DFT results

formula, symmetry, system, functional, remark, principal component of A(¹⁷O) with the smallest absolute value [MHz], oxygen-17 hyperfine interaction tensor eigenvalue with the middle absolute value [MHz], oxygen-17 hyperfine interaction tensor eigenvalue farthest from zero [MHz], core contribution to the ¹⁷O Fermi contact term [MHz]
m-ZrO2, -, "complex formed by a tantalum-on-zirconium substitution and a strontium-on-zirconium substitution, charge -2, spin 1/2, about C1 symmetry, nucleus: O with 3 Zr at 2.07 to 2.36 Å and 1 Ta at 2.27 Å, 2.27 Å from the atom with the most spin", HSE06, -, 2.12, 4.25, -6.99, 1.08
alpha-Al2O3, "R-3c, no. 167", "complex formed by a germanium-on-aluminum substitution and a fluorine-on-oxygen substitution, charge +1, spin 1/2, about C1 symmetry, nucleus: O with 1 Ge at 1.88 Å and 3 Al at 1.89 to 2.05 Å, 1.88 Å from the atom with the most spin", HSE06, this charge is never the stable one, -5.04, -5.12, -15.3, 2.23
polar orthorhombic HfO2, "Pca21, no. 29", "complex formed by a zirconium-on-hafnium substitution and a tantalum-on-hafnium substitution, charge 0, spin 1/2, about C1 symmetry, nucleus: O with 3 Hf at 2.03 to 2.14 Å, 3.47 Å from the atom with the most spin", HSE06, the electron may be partly the host's own, -5.02, -5.05, -7.81, 0.49